Simulation summary

When Si-substituted α-Ga2O3 (R-3c) ([Si] = 1.3×10²¹ cm⁻³, 3.12% of Ga sites) (periodic neutral impurities, r2SCAN lattice of the undoped host, spin-orbit coupling neglected) is calculated with TASK on r2SCAN geometries (remark: not checked against measurements), the Fermi level position with respect to the conduction band edge (EF − Ec) is 1.201 eV.
We ran HSE06 on r2SCAN geometries on P6_3mc InN with a substitutional Sn_In concentration of 8.9×10²⁰ cm⁻³ (2.78% of In sites) (periodic neutral impurities, r2SCAN lattice of the undoped host, spin-orbit coupling neglected) (remark: not checked against measurements) and found that its Fermi level position above the CBM (pristine host, same electron density, compensating jellium) is 1.596 eV.